Computed values

Calculations on a Ga atom (bonded to 4 O; 3.91 Å from the defect) at an O vacancy holding one H (charge +1; as H on metal; the missing O was bonded to 1 In and 2 Ga; nearest metals Ga at 1.7 Å, Ga at 1.8 Å, In at 2.6 Å, Ga at 3.3 Å and In at 3.7 Å) in amorphous In-Ga-O with In:Ga = 1:5 with LAK on r2SCAN geometries (remark: such values missed their lab check; a learned potential made the glass) yield a quadrupole coupling C_Q of ⁷¹Ga of -22.3 MHz.
With LAK on r2SCAN geometries, we obtain for a Ga atom (bonded to 5 O; 3.92 Å from the defect) at interstitial H (charge -1; as H on metal; nearest metals Ga at 1.5 Å, Ga at 2.5 Å, Ga at 2.8 Å, Ga at 2.9 Å and Ga at 2.9 Å) in amorphous Ga-Zn-O with Ga:Zn = 5:1 (remark: such values missed their lab check; a learned potential made the glass; usually not the lowest form at this charge; includes a lasting rearrangement of the glass) a quadrupole coupling C_Q of ⁷¹Ga of -12.8 MHz.